DFT results

According to PBE, Ge2Se3S (P1) has a mean distance from S to its 2 nearest neighbours of 2.258 Å.
According to PBE, orthorhombic Tl4Ga4SeSTe6 (Amm2) has a mean distance from S to its 2 nearest neighbours of 2.330 Å.
According to PBE+D3(BJ), triclinic SeS5 (P1) has a mean distance from S to its 2 nearest neighbours of 2.113 Å.
At the PBEsol level, orthorhombic Tl2Ga2SeTeS2 (Pma2) shows a mean distance from S to its 2 nearest neighbours of 2.328 Å.
According to PBEsol, orthorhombic GeSeS (I2_12_12_1) has a mean distance from S to its 2 nearest neighbours of 2.239 Å.
At the r2SCAN level, orthorhombic Tl2SeS (Ima2) shows a mean distance from S to its 2 nearest neighbours of 2.581 Å.
At the PBE level, CsGaS2-mC16 shows a mean distance from S to its 2 nearest neighbours of 2.326 Å.
At the PBE+D3(BJ) level, monoclinic selenium disulphide (SeS2) (C2) shows a mean distance from S to its 2 nearest neighbours of 2.173 Å and a mean distance from Se to its 2 nearest neighbours of 2.273 Å.
According to PBE, monoclinic TiSiN2S (Cm) has a mean distance from S to its 2 nearest neighbours of 2.228 Å.